DFT results

Calculations on AcSeF in P4/nmm with DFT-HSE06 yield a magnetic moment of 0.00 μB/atom. With r2SCAN+rVV10, we obtain for Th2O2TeS in P4/nmm a magnetic moment of 0.00 μB/atom. With DFT-r2SCAN, we obtain for NaBiO3 in Pn-3 a magnetic moment of 0.00 μB/atom. Calculations on NaYOs3Si3 in P4/nmm with DFT-r2SCAN (remark: the magnetic order is undecided) yield a magnetic moment of 0.03 μB/atom. With DFT-r2SCAN, we obtain for Ac2CuO4 in I4/mmm a magnetic moment of 0.00 μB/atom. Calculations on Pt3Cu2Au3B in P-62m with DFT-r2SCAN yield a magnetic moment of 0.00 μB/atom. Calculations on YPt4B in P6/mmm with DFT-r2SCAN yield a magnetic moment of 0.00 μB/atom. With DFT-r2SCAN, we obtain for Ti3Sn2O8 in R-3m a magnetic moment of 0.00 μB/atom. Calculations on TiSeS in P21/m with r2SCAN+rVV10 yield a magnetic moment of 0.00 μB/atom. With DFT-PBEsol, we obtain for LaNiGa in P4/nmm a magnetic moment of 0.00 μB/atom. Calculations on ZrTiFeNiSb2 in P2_1/m with r2SCAN+rVV10 yield a magnetic moment of 0.00 μB/atom. With r2SCAN+rVV10, we obtain for Li2CdSnS4 in C2/m a magnetic moment of 0.00 μB/atom. Calculations on ScHfAu2 in Fm-3m with DFT-r2SCAN yield a magnetic moment of 0.00 μB/atom. Calculations on Mn2Co3Ni in Cmmm with DFT-r2SCAN yield a magnetic moment of 2.10 μB/atom. Calculations on Ga2AlGe3As3O18 in P312 with DFT-r2SCAN yield a magnetic moment of 0.00 μB/atom. With DFT-r2SCAN, we obtain for AgHgVO4 in Imma a magnetic moment of 0.00 μB/atom. Calculations on wolframite-type ZnWO4 with r2SCAN+rVV10 yield a magnetic moment of 0.00 μB/atom. With DFT-r2SCAN, we obtain for YCu2Al3 in P6/mmm a magnetic moment of 0.00 μB/atom. Calculations on RbBiSiO5 in Pna2_1 with DFT-r2SCAN yield a magnetic moment of 0.00 μB/atom. With r2SCAN+rVV10, we obtain for Na2Li4Ti3Cl18 in R-3 a magnetic moment of 0.00 μB/atom. With DFT-r2SCAN, we obtain for orthorhombic YAlO3 a magnetic moment of 0.00 μB/atom. Calculations on Lu2Os2O7 in Fd-3m with DFT-r2SCAN (remark: the magnetic order is undecided) yield a magnetic moment of 0.00 μB/atom. Calculations on KBa5Sc4Sn4 in P4/mmm with r2SCAN+rVV10 yield a magnetic moment of 0.19 μB/atom. Calculations on IrPtZn2 in P4/mmm with DFT-r2SCAN yield a magnetic moment of 0.00 μB/atom. With DFT-r2SCAN, we obtain for FeB-type YPt in Pnma a magnetic moment of 0.00 μB/atom. With r2SCAN+rVV10, we obtain for PbIn4Te3 in I4/mcm a magnetic moment of 0.00 μB/atom. Calculations on MnInO4F2 in Cmme with r2SCAN+rVV10 yield a magnetic moment of 0.00 μB/atom. With r2SCAN+rVV10, we obtain for Na3ScGe2Se6 in P-31c a magnetic moment of 0.00 μB/atom. With DFT-r2SCAN, we obtain for Ba2CaSc4In3O2 in I4/mmm a magnetic moment of 0.00 μB/atom. With DFT-r2SCAN, we obtain for Li24BeZn7P4 in P3m1 a magnetic moment of 0.00 μB/atom. Calculations on SbSe2 in P-3m1 with r2SCAN+rVV10 yield a magnetic moment of 0.00 μB/atom. Calculations on Sc2Pt2In in P42/mnm with DFT-PBEsol yield a magnetic moment of 0.00 μB/atom.